Computed values

## V_As–O complex near the interface of Al2O3 with As-terminated GaAs(001), depth 0.7 Å in the GaAs, upper As-terminated (001) face against Al2O3, interface 1
HISS results
remark: one site in one model; a metastable level in HSE06; the same calculation in HSE06 missed its lab check
E(0/-1) − E_V, with E_V of GaAs: 0.47 eV

## As vacancy near the heterointerface of In0.5Ga0.5P grown pseudomorphically on GaAs(001), GaAs side of interface 1, depth 4.9 Å, 4 Ga first neighbours
HSE06 hybrid DFT results
remark: one site in one model; the defect moves or rebonds away from this site; not converged with the cell's size; this method missed its lab check
E(-1/-3) − E_V, with E_V of GaAs: 0.94 eV
depth of the (-1/-3) level below the GaAs conduction band minimum: 0.31 eV
E(-1/-3) − E_V, with E_V of In0.5Ga0.5P: 1.30 eV
depth of the (-1/-3) level below the In0.5Ga0.5P conduction band minimum: 0.46 eV

## a Ga vacancy near the interface of HfO2 on GaAs(110), 5.0 Å into the GaAs from interface 2, the lower (110) face of GaAs against HfO2, at a site bonded to 4 As
HSE06 hybrid DFT results
remark: one site in one model; a metastable level; a broken-symmetry spin state; this method missed its lab check
E(-1/-2) − E_V, with E_V of GaAs: 0.36 eV
depth of the (-1/-2) level below the GaAs conduction band minimum: 0.89 eV
ε(-1/-2) − E_VBM, a-HfO2: 3.52 eV
(-1/-2) charge transition level below the CBM of amorphous HfO2: 2.03 eV

## As vacancy near the heterointerface of Al0.25Ga0.75As grown pseudomorphically on GaAs(001), 5.0 Å from interface 1 on the Al0.25Ga0.75As side, at a site with 1 Al and 3 Ga nearest neighbours
HSE06 hybrid DFT results
remark: one site in one model; the defect moves or rebonds away from this site; includes a wider rearrangement of the stack; not converged with the cell's size; this method missed its lab check
E(-1/-3) − E_V, with E_V of GaAs: 1.07 eV
depth of the (-1/-3) level below the GaAs conduction band minimum: 0.17 eV
E(-1/-3) − E_V, with E_V of Al0.25Ga0.75As: 1.21 eV
depth of the (-1/-3) level below the Al0.25Ga0.75As conduction band minimum: 0.36 eV